Computed values

[r²SCAN] Pd6SnBi2 in Cm, As substituting for Sn, 1 in 4 (remark: doubtful): substitution energy = 1.1 eV